Crystal; Case; Method; Remark; Absolute IR intensity A per cell (E-field perpendicular to the surface) [km/mol]
alpha-cristobalite SiO₂ (101) surface carrying 4.9 × 10¹⁴ single silanols/cm²; "band of the bend of OH bonded to Si (the higher in wavenumber of 2 such; one mode per cell) at the reacting site after the step O-Hf(C5H5)(OH)2* + H2O → O-Hf(OH)3* + CpH (earlier: HfCp(NMe2)3 binds at O-H and loses NMe2 as HNMe2, then H2O replaces the grafted group's NMe2 with OH, releasing HNMe2 (twice)), 1.6 nm² cell"; PBEsol; "not checked against measurements; the product may have lower forms"; 13
clean Si(111)-2×2 with adatoms; band of the antisymmetric deformation of SnH3 bonded to Si (2 modes per cell) at the reacting site after the step SnH4(g) → SnH3* + H* (at an adatom and the nearest rest atom (bare Si and bare Si)), 1.5 nm² cell; r2SCAN+rVV10; "not checked against measurements; the product may have lower forms"; 0.0